Simulation summary

Q: What does DLPNO-CCSD(T)/CBS//B3LYP-D4 plus ωB97M-V/SMD solvation give for the aqueous SiF3-OSiH3 + HF reaction (Si–O cleavage, SiO2 cluster model) (1 extra explicit H2O, 1 M etchant, associative mechanism) (remark: this method missed its lab check; the change with temperature is unreliable)?
A: The log10 of the per-bond transition state theory rate in s⁻¹ at 80 °C in 1 M etchant is 1.6.

Task: estimate the r2SCAN-D4/SMD//B3LYP-D4 result for the aqueous cleavage of the Zr-O bond of ZrF3-OSi(OH)3 (a cluster model of a silicate of Zr) by HCl (3 further explicit waters, etchant at 1 mol/L, its parts already together, a path on which the metal first binds the new group) (remark: this method missed its lab check; the change with temperature is unreliable; the metal has fewer neighbors than in many solids, so may react far more easily than its film; the metal may hold too few waters; ωB97M-V's barriers on metals are below measured ones; forms with a further bridge, which can be much lower, were left out).
Answer: log10 of the Eyring rate constant per bond (s⁻¹) at 80 °C and 1 M preassociated etchant 6.6

Task: estimate the LC-ωPBE-D3(BJ)/SMD//B3LYP-D4 result for the aqueous cleavage of the Si-N bond of Si(NH2)(OH)2-NH2 (a cluster model of silicon nitride) by HF2⁻ with NH4⁺ (3 further explicit waters, etchant at 1 mol/L, its parts already together, associative path) (remark: this method missed its lab check; the change with temperature is unreliable; ωB97M-V's Si-N barriers are far below those from measured etch rates).
Answer: log10 of the Eyring rate constant per bond (s⁻¹) at 80 °C and 1 M preassociated etchant 7.6

Q: What does LC-ωPBE-D3(BJ)/SMD//B3LYP-D4 give for the aqueous oxidation of the Si-Si bond of Si(OH)3-SiH2BH3⁻ (a cluster model of boron-doped silicon) by HO2⁻ (3 further explicit waters, etchant at 1 mol/L, multistep oxidation) (remark: this method missed its lab check; the change with temperature is unreliable; continuum solvation is poor at so high a charge)?
A: The log10 of the per-bond transition state theory rate in s⁻¹ at 80 °C in 1 M etchant is -0.2.

Task: estimate the r2SCAN-D4/SMD//B3LYP-D4 result for the aqueous reaction of HF with Si(NH2)3–NH2 (a molecular model of silicon nitride) to cleave the Si–N linkage (microsolvated by 4 extra waters, 1 mol/L etchant, associative route) (remark: this method missed its lab check; the change with temperature is unreliable; ωB97M-V's Si-N barriers are far below those from measured etch rates).
Answer: log10 of the per-bond transition state theory rate in s⁻¹ at 80 °C in 1 M etchant 9.6

Q: What does ωB97M-V/C-PCM//B3LYP-D4 give for the aqueous cleavage of the Hf-N bond of Hf(OH)3-NH2 (a cluster model of the oxidised surface of a nitride of Hf) by water (3 further explicit waters, in pure water, hydrolysis) (remark: this method missed its lab check; the change with temperature is unreliable; the metal has fewer neighbors than in many solids, so may react far more easily than its film; the metal may hold too few waters; ωB97M-V's barriers on metals are below measured ones)?
A: The log10(k_Eyring/s⁻¹) per bond at 80 °C in pure water is 5.4 and the log10(k_Eyring/s⁻¹) per bond at 160 °C in pure water is 6.7.

Task: estimate the LC-ωPBE-D3(BJ)/SMD//B3LYP-D4 result for HF attack on the germanium model cluster GeH2(GeH3)-GeH3 with Ge–Ge bond rupture in aqueous solution (6 extra explicit H2O, [etchant] = 1 M, direct route, no adduct) (remark: this method missed its lab check; the change with temperature is unreliable; ωB97M-V's barriers for Ge and SiGe are far above those from measured etch rates).
Answer: log10 of the per-bond transition state theory rate in s⁻¹ at 80 °C in 1 M etchant -13.4

Q: What does PBE0-D3(BJ)/SMD//B3LYP-D4 give for the aqueous cleavage of the Si-N bond of SiF3-NHSiH3 (a cluster model of silicon nitride) by acid hydrolysis with H3O⁺ (6 further explicit waters, etchant at 1 mol/L, associative path) (remark: this method missed its lab check; the change with temperature is unreliable; ωB97M-V's Si-N barriers are far below those from measured etch rates)?
A: The log10 of the per-bond transition state theory rate in s⁻¹ at 80 °C in 1 M etchant is 5.6 and the log10 of the per-bond transition state theory rate in s⁻¹ at 160 °C in 1 M etchant is 5.2.

Task: estimate the PBE0-D3(BJ)/SMD//B3LYP-D4 result for the aqueous cleavage of the Zn-O bond of Zn(OH)(H2O)2-OZn(OH)(H2O)2 (a cluster model of an oxide of In, Ga, Zn or Sn, such as IGZO or ITO) by HF with H3O⁺ (extra explicit H2O: 3, etchant: 1 mol/L, preassociated, pathway: metal binds incoming ligand first) (remark: this method missed its lab check; the change with temperature is unreliable; the metal has fewer neighbors than in many solids, so may react far more easily than its film; the metal may hold too few waters; ωB97M-V's barriers on metals are below measured ones; forms with a further bridge, which can be much lower, were left out).
Answer: log10 of the Eyring rate constant per bond (s⁻¹) at 80 °C and 1 M preassociated etchant 7.3

Q: What does ωB97M-V/C-PCM//B3LYP-D4 give for the cleavage of the Ge–Ge bond in the Ge cluster model GeH2(GeH3)-GeH3 by aqueous OH⁻ (without additional explicit water molecules, etchant 1 mol L⁻¹, associative route) (remark: this method missed its lab check; the change with temperature is unreliable; with so few waters the barrier may be far off; ωB97M-V's barriers for Ge and SiGe are far above those from measured etch rates)?
A: The log10 of the per-bond transition state theory rate in s⁻¹ at 80 °C in 1 M etchant is 5.3.

Q: What does r2SCAN-D4/SMD//B3LYP-D4 give for the aqueous cleavage of the Si-N bond of Si(CH3)2(NH2)-NHSiH3 (a cluster model of SiCN) by water (3 further explicit waters, in pure water, associative path) (remark: this method missed its lab check; the change with temperature is unreliable; rough, as its top isn't a saddle; ωB97M-V's Si-N barriers are far below those from measured etch rates)?
A: The log10(k_Eyring/s⁻¹) per bond at 80 °C in pure water is 0.5 and the log10(k_Eyring/s⁻¹) per bond at 160 °C in pure water is 1.1.

Task: estimate the DLPNO-CCSD(T)/CBS//B3LYP-D4 plus ωB97M-V/SMD solvation result for the OH⁻-induced splitting of the Si–N bond of the water-solvated silicon nitride cluster SiF3-N(SiH3)2 (microsolvated by 2 extra waters, 1 mol/L etchant, associative route) (remark: this method missed its lab check; the change with temperature is unreliable; ωB97M-V's Si-N barriers are far below those from measured etch rates).
Answer: log10 of the per-bond transition state theory rate in s⁻¹ at 80 °C in 1 M etchant 0.5

Task: estimate the PBE0-D3(BJ)/SMD//B3LYP-D4 result for Si-Ge bond breaking by F⁻(aq) in SiGe modeled as a Si(SiH3)2(OH)-GeH3 cluster (microsolvated by 3 extra waters, 1 mol/L etchant, associative route) (remark: this method missed its lab check; the change with temperature is unreliable; a lower path may exist; ωB97M-V's barriers for Ge and SiGe are far above those from measured etch rates).
Answer: log10 of the per-bond transition state theory rate in s⁻¹ at 80 °C in 1 M etchant 3.3

Task: estimate the ωB97M-V/C-PCM//B3LYP-D4 result for reaction of aqueous HF2⁻ with the SiF3–AsH2 cluster (As-doped Si model) breaking the Si–As bond (microsolvated by 3 extra waters, 1 mol/L etchant, associative route) (remark: this method missed its lab check; the change with temperature is unreliable; rough, as its top isn't a saddle).
Answer: log10 of the per-bond transition state theory rate in s⁻¹ at 80 °C in 1 M etchant 5.6

Task: estimate the r2SCAN-D4/SMD//B3LYP-D4 result for the aqueous cleavage of the Si-N bond of Si(OH)F2-NHSiH3 (a cluster model of silicon nitride) by HF2⁻ with NH4⁺ (3 further explicit waters, etchant at 1 mol/L, its parts already together, associative path) (remark: this method missed its lab check; the change with temperature is unreliable; ωB97M-V's Si-N barriers are far below those from measured etch rates).
Answer: log10 of the Eyring rate constant per bond (s⁻¹) at 80 °C and 1 M preassociated etchant 7.4

Q: What does r2SCAN-D4/SMD//B3LYP-D4 give for the aqueous reaction of OH⁻ and N(CH3)4⁺ with Si(NH2)2(OH)-NH2 (a model cluster for Si3N4) that breaks the Si–N bond (microsolvated by 3 additional H2O, c(preassociated etchant) = 1 mol/L, associative path) (remark: this method missed its lab check; the change with temperature is unreliable; ωB97M-V's Si-N barriers are far below those from measured etch rates)?
A: The log10 of the Eyring rate constant per bond (s⁻¹) at 80 °C and 1 M preassociated etchant is 2.5.